Computed values

1. a single Ni adatom on monolayer MoS2 under 1.5% of biaxial tension: transition-state theory on HSE06//r2SCAN+rVV10 with r2SCAN+rVV10's prefactor (remark: the same calculation in r2SCAN+rVV10 missed its lab check on barriers) jump rate per path along the easiest diffusion direction at 25 °C 1.5 s⁻¹, jump rate per path along the easiest diffusion direction at 100 °C 500 s⁻¹, jump rate per path along the easiest diffusion direction at 250 °C 370000 s⁻¹, jump rate per path along the easiest diffusion direction at 400 °C 1.4e+07 s⁻¹